Calculated properties

Q: What does r²SCAN on HSE06 geometries give for Cu on Zn's site next to N on O's site in wurtzite ZnO (P63mc) (charge +3, spin 1/2, about Cs symmetry, nucleus: Cu with 2 O at 1.81 Å and 1 N at 1.88 Å, part of the defect, 1.88 Å from the atom with the most spin) (remark: transition-metal guests' couplings missed their lab check; may be spin-contaminated; much of the isotropic part may be the PAW potential's error; the orbital term is left out, and may be large)?
A: The Fermi contact contribution to the ⁶³Cu hyperfine coupling is -54.2 MHz.

Task: estimate the r²SCAN result for an O atom (bonded to 3 In; 3.35 Å from the defect) at interstitial H (charge -1; as a hydroxyl; nearest metals Zn at 2.5 Å, Zn at 2.6 Å, Ga at 2.6 Å, Zn at 2.7 Å and Zn at 3.0 Å) in In-Ga-Zn oxide (amorphous, 5:1:6 metal atomic ratio) (remark: such values missed their lab check; a learned potential made the glass; it may ionize in a larger cell; metals trap two of the electrons, and in HSE06 such forms are almost never as stable as charge +1; includes a lasting rearrangement of the glass).
Answer: ¹⁷O QCC (C_Q) 5.67 MHz and electric field gradient asymmetry parameter 0.34

Q: What does optB86b-vdW on r²SCAN geometries give for Y diffusing by the vacancy mechanism in Ti$_{2}$N (#136) (substitutional on the Ti site, paired with a Ti vacancy, chemical potentials limited by the elemental phases or spontaneous vacancy formation, competing compounds neglected) (remark: the same calculation in r2SCAN missed its lab check; diffusion in real samples may be far faster)?
A: The activation energy for diffusion including vacancy formation in the titanium-rich limit is 5.91 eV and the activation energy for diffusion including vacancy formation in the nitrogen-rich limit is 3.74 eV.

Q: What does LC-ωPBE-D3(BJ)/SMD//B3LYP-D4 give for aqueous-phase Si–N bond scission by HF + H$_{3}$O⁺ in the SiCN model cluster SiF$_{3}$-NHCH$_{3}$ (3 additional explicit water molecules, 1 M preassociated etchant, associative pathway) (remark: this method missed its lab check; the change with temperature is unreliable; ωB97M-V's Si-N barriers are far below those from measured etch rates)?
A: The log10(k$_{Eyring}$/s⁻¹) per bond at 80 °C with 1 mol/L pre-associated etchant is 1.2.

Task: estimate the r²SCAN+rVV10 result for the band of the antisymmetric deformation of CH3 bonded to C (4 modes per cell) at the reacting site after the step O-H* + GaEt3 → O-GaEt2* + C2H6 on hydroxylated monoclinic HfO2(-111), with 2.3 terminal OH and 2.3 bridging OH per nm² (1.3 nm² cell) (remark: not checked against measurements; the product may have lower forms).
Answer: IR intensity per cell from the dynamic dipole normal to the surface 7.8 km/mol

Q: What does TASK on r²SCAN+rVV10 geometries give for (0001)-oriented wurtzite Al$_{0.86}$Sc$_{0.14}$N between shorted (111)-oriented aluminum electrodes (8 cation layers, ordered zigzag chains of the minority cation, mismatch taken up by straining the fcc Al, abrupt interfaces, no domain walls) (remark: the same calculation in HSE06 missed its lab check; an electrode reconstructed)?
A: The Schottky barrier for electrons Φ$_{Bn}$ (P away from the contact) is 1.62 eV, the n-type Schottky barrier with polarisation pointing towards the interface is 1.92 eV, the hole SBH at the interface on the tail side of the polarization vector is 2.96 eV and the hole Schottky barrier height with polarization pointing toward the interface is 2.66 eV.

Task: estimate the PBE0-D3(BJ)/SMD//B3LYP-D4 result for In–As bond scission in In(OH)$_{2}$(H$_{2}$O)-AsH$_{2}$, a molecular model of InAs, via acidic hydrolysis with H$_{3}$O⁺ in water (hydrolysis reaction, 4 additional explicit waters, etchant concentration 1 mol/L) (remark: this method missed its lab check; the metal has fewer neighbors than in many solids, so may react far more easily than its film; the metal may hold too few waters; ωB97M-V's barriers on metals are below measured ones).
Answer: Gibbs free energy barrier at 25 °C (largest rise from the reactants or any preceding minimum) 84.9 kJ mol⁻¹ and log₁₀(k$_{TST}$/s⁻¹) per bond (25 °C, [etchant] = 1 M) -2.1

Task: estimate the LAK with a full core hole on r²SCAN geometries result for an O atom (neighbours Zn at 1.99 Å (which has 4 O), Zn at 2.09 Å (4 O), In at 2.10 Å (5 O), In at 2.25 Å (6 O); 1.68 Å from the defect) at an O vacancy (charge +2; the missing O was bonded to 2 In and 2 Zn; nearest metals Zn at 1.9 Å, In at 1.9 Å, Zn at 2.0 Å, In at 2.5 Å and Zn at 3.0 Å) in amorphous In-Zn-O with In:Zn = 1:2 (broadening of 1 eV, energy axis shifted so the ZnO peak matches experiment) (remark: not checked against measurements; a learned potential made the glass).
Answer: O K-edge absorption cross section at the 1st of 5 peaks 0.86 Mb, O K-edge XANES peak height (absolute cross section, 2nd of 5 peaks) 0.83 Mb, σ$_{abs}$ at the 3rd of 5 O K-edge peaks 0.68 Mb, peak absorption cross section σ$_{peak}$ at the oxygen K edge (4th peak out of 5) 0.49 Mb and peak absorption cross section σ$_{peak}$ at the oxygen K edge (5th peak out of 5) 0.43 Mb